| formula | case | functional | remark | result |
|---|---|---|---|---|
| Sc at the Σ5 (310)[001] symmetric tilt grain boundary in fcc Cu | substituting for Cu 2.7 Å from the boundary plane, one solute atom per 0.81 nm² | DFT (r2SCAN) | this method missed its lab check | E_seg vs. substitutional solute in bulk Cu (E_seg < 0: segregation favored) -0.20 eV |
| gas-phase ion-pair formation e⁻ + GaCl2(NHtBu) → GaCl2⁻ + NHtBu⁺ (rearranged) + e⁻ | - | B2GP-PLYP-D3(BJ)//ωB97X-D3(BJ) | not checked against measurements | thermochemical threshold at 0 K 5.43 eV |
| Si (001) (2×1 phase, H-capped elsewhere) | band of the umbrella of SiH3 bonded to Ge (mixed with the umbrella of SiH3 bonded to Si; one mode per cell) at the reacting site after the step Si2H6(g) → SiH3* + SiH3* (at the two atoms of one dimer (bare Si and bare Ge)), in-plane cell area of 2.4 nm² | r²SCAN+rVV10 | the product may have lower forms | fraction of the band's vibrational character from the assigned motion 75 % |
| HCOO on the (111) surface of iridium precovered with 13.6 fluorine atoms per nm² | in-plane cell area 1.03 nm² | optB88-vdW//rev-vdW-DF2 | the same calculation in rev-vdW-DF2 missed its lab check on clean surfaces | energy of formation from H2O(g), CH4(g) and H2(g) 0.32 eV; coverage-induced change in adsorption energy from the clean surface (positive if weaker) -0.67 eV |